Computed values

According to HSE, the (11-20) surface of Ba2AuCuAs2 (P-6m2) (6.6 Å film) has an electron affinity of 3.17 eV.